Simulation summary

When one Ta atom on free-standing monolayer 1H-NbS2 with two S vacancies, one in each face and as close as they can be (at its deepest site) is calculated with rev-vdW-DF2, the atom-to-midplane distance of the sheet is 0.45 Å, the QTAIM charge of Ta is 1.19 e, the m_Hirshfeld(Ta) is 0.00 Bohr magnetons, the net spin moment is 0 Bohr magnetons, the shortest tantalum–sulfur distance is 2.38 Å and the shortest tantalum–niobium distance is 2.74 Å.

When one Co atom on free-standing pristine graphene (at the transition state for passing through) is calculated with r2SCAN+rVV10, the atom-to-midplane distance of the sheet is 0.38 Å, the QTAIM charge of Co is 0.85 e, the m_Hirshfeld(Co) is 0.43 Bohr magnetons, the net spin moment is 1 Bohr magnetons, the shortest cobalt–carbon distance is 1.82 Å and the sheet deformation energy is 13.40 eV.

When one Ga atom on a free-standing 1H-MoS2 monolayer with an S tetravacancy, two adjacent sites vacant in both the top and bottom faces (at the transition state for passing through) is calculated with r2SCAN+rVV10, the atom-to-midplane distance of the sheet is 0.00 Å, the QTAIM charge of Ga is 0.40 e, the m_Hirshfeld(Ga) is 0.09 Bohr magnetons, the net spin moment is 1 Bohr magnetons, the shortest gallium–molybdenum distance is 2.32 Å and the sheet deformation energy is 1.58 eV.

We ran r2SCAN+rVV10 on single Ni atom on defective monolayer h-BN (divacancy, free-standing) (at the transition state for passing through) and found that its atom-to-midplane distance of the sheet is 0.00 Å, its QTAIM charge of Ni is 0.68 e, its m_Hirshfeld(Ni) is 1.29 Bohr magnetons, its net spin moment is 2 Bohr magnetons, its shortest nickel–nitrogen distance is 1.79 Å and its shortest nickel–boron distance is 2.04 Å.

When one Hf atom on free-standing monolayer h-BN with an isolated B vacancy, rim-substituted by 3 O atoms (where it lands) is calculated with r2SCAN+rVV10 (remark: this method missed its lab check), the atom-to-midplane distance of the sheet is 1.25 Å.

When one Cr atom on free-standing pristine monolayer h-BN, at 6% biaxial tension (where it lands) is calculated with r2SCAN+rVV10 (remark: this method missed its lab check), the atom-to-midplane distance of the sheet is 2.44 Å.

When one Ag atom on free-standing monolayer h-BN with an isolated B vacancy, rim-substituted by 3 O atoms (at the transition state for passing through) is calculated with r2SCAN+rVV10, the atom-to-midplane distance of the sheet is 0.15 Å, the QTAIM charge of Ag is 0.40 e, the m_Hirshfeld(Ag) is 0.36 Bohr magnetons, the net spin moment is 1 Bohr magnetons, the shortest silver–boron distance is 2.01 Å and the shortest silver–oxygen distance is 2.17 Å.

When single Ru adatom on a free-standing pristine 1T-PtSe2 monolayer (at its deepest site) is calculated with r2SCAN+rVV10, the atom-to-midplane distance of the sheet is 0.47 Å, the QTAIM charge of Ru is 0.50 e, the m_Hirshfeld(Ru) is 0.00 Bohr magnetons, the net spin moment is 0 Bohr magnetons, the shortest ruthenium–selenium distance is 2.31 Å and the shortest ruthenium–platinum distance is 2.59 Å.

When single Ru adatom on a free-standing pristine 1T-HfSe2 monolayer (where it lands) is calculated with r2SCAN+rVV10 (remark: this method missed its lab check), the atom-to-midplane distance of the sheet is 2.07 Å.

We ran r2SCAN+rVV10 on single Ga adatom on a free-standing h-BN monolayer containing a single B vacancy (at the transition state for passing through) and found that its atom-to-midplane distance of the sheet is 0.01 Å, its QTAIM charge of Ga is 1.67 e, its m_Hirshfeld(Ga) is 0.00 Bohr magnetons, its net spin moment is 0 Bohr magnetons, its shortest gallium–nitrogen distance is 1.73 Å and its sheet deformation energy is 0.74 eV.

We ran r2SCAN+rVV10 on single Sn atom on S-deficient freestanding monolayer 1T-SnS2, with a closest pair of S atoms removed from the top and bottom surfaces (where it lands) (remark: this method missed its lab check) and found that its atom-to-midplane distance of the sheet is 2.47 Å.

We ran r2SCAN+rVV10 on one Pt atom on free-standing graphene with a six-atom hole (one ring) whose 6 rim atoms each carry one F (where it lands) (remark: this method missed its lab check) and found that its atom-to-midplane distance of the sheet is 1.94 Å.

We ran r2SCAN+rVV10 on one He atom on free-standing graphene with a 21.8° tilt boundary of pentagons and heptagons (in its physisorption well) and found that its distance to the membrane center plane is 2.98 Å, its lateral dist. to defect center is 0.02 Å, its QTAIM charge of He is 0.00 e, its distance from the guest He to the nearest C atom in the sheet is 3.30 Å, its maximum atomic displacement Δr_max within the membrane is 0.04 Å and its total magnetic moment is 0.00 Bohr magnetons.

When isolated Fe atom on free-standing monolayer 1H-MoS2 with one Nb-for-Mo substitution (at the transition state for passing through) is calculated with r2SCAN+rVV10 (remark: the path crosses beside the opening), the atom-to-midplane distance of the sheet is 0.64 Å, the QTAIM charge of Fe is 0.63 e, the m_Hirshfeld(Fe) is 2.35 Bohr magnetons, the net spin moment is 3 Bohr magnetons, the shortest iron–sulfur distance is 2.19 Å and the shortest iron–molybdenum distance is 2.27 Å.

We ran r2SCAN+rVV10 on a single Y atom on free-standing graphene with a mono-H-terminated divacancy (4 rim atoms, one H each) (at its deepest site) and found that its atom-to-midplane distance of the sheet is 1.18 Å, its QTAIM charge of Y is 1.77 e and its shortest yttrium–carbon distance is 2.41 Å.

When one Ne atom on free-standing monolayer h-BN with a four-atom hole (one N and its three neighbours) whose 6 rim atoms each carry one H (at the transition state for passing through) is calculated with r2SCAN+rVV10, the distance to the membrane center plane is 0.02 Å, the lateral dist. to defect center is 0.13 Å, the QTAIM charge of Ne is -0.03 e, the distance from the guest Ne to the nearest H atom in the sheet is 1.92 Å, the distance from the guest Ne to the nearest N atom in the sheet is 2.64 Å and the pore widening, taken as the average in-plane shift of the nearest atoms away from the guest is 0.06 Å.

When one V adatom on free-standing monolayer 1H-MoS2 with a 21.8° pentagon-heptagon tilt boundary containing Mo-Mo bonds (at the transition state for passing through) is calculated with r2SCAN+rVV10, the atom-to-midplane distance of the sheet is 0.34 Å, the QTAIM charge of V is 1.10 e, the m_Hirshfeld(V) is 0.16 Bohr magnetons, the net spin moment is 1 Bohr magnetons, the shortest vanadium–sulfur distance is 2.40 Å and the shortest vanadium–molybdenum distance is 2.40 Å.

When a single Mn atom on unsupported pristine monolayer hexagonal BN at 4% equibiaxial tensile strain (at the transition state for passing through) is calculated with r2SCAN+rVV10, the atom-to-midplane distance of the sheet is 0.11 Å, the QTAIM charge of Mn is 0.94 e, the m_Hirshfeld(Mn) is 3.14 Bohr magnetons, the net spin moment is 3 Bohr magnetons, the shortest manganese–nitrogen distance is 1.85 Å and the shortest manganese–boron distance is 1.90 Å.

When one Mo atom on free-standing monolayer 1H-MoTe2 with one Mo vacancy (at its deepest site) is calculated with r2SCAN+rVV10, the atom-to-midplane distance of the sheet is 0.00 Å, the QTAIM charge of Mo is 0.69 e, the m_Hirshfeld(Mo) is 0.00 Bohr magnetons, the net spin moment is 0 Bohr magnetons and the shortest molybdenum–tellurium distance is 2.72 Å.

When a single Ni adatom on free-standing pristine graphene under 4% biaxial tensile strain (where it lands) is calculated with r2SCAN+rVV10 (remark: this method missed its lab check), the atom-to-midplane distance of the sheet is 1.44 Å.

We ran r2SCAN+rVV10 on one K atom on free-standing graphene with a trivacancy (at the transition state for passing through) and found that its atom-to-midplane distance of the sheet is 0.17 Å, its QTAIM charge of K is 0.76 e, its m_Hirshfeld(K) is 0.12 Bohr magnetons, its net spin moment is 1 Bohr magnetons, its shortest potassium–carbon distance is 2.13 Å and its sheet deformation energy is 2.04 eV.

We ran r2SCAN+rVV10 on a lone Sr atom on free-standing graphene with a V3 trivacancy (where it lands) (remark: this method missed its lab check) and found that its atom-to-midplane distance of the sheet is 1.75 Å.

We ran r2SCAN+rVV10 on one Cr atom on free-standing graphene with a single C vacancy, at 2% biaxial tension (where it lands) (remark: this method missed its lab check) and found that its atom-to-midplane distance of the sheet is 1.09 Å.

When one Ti atom on free-standing monolayer 1H-MoTe2 with one Mo vacancy (where it lands) is calculated with r2SCAN+rVV10 (remark: this method missed its lab check), the atom-to-midplane distance of the sheet is 2.98 Å.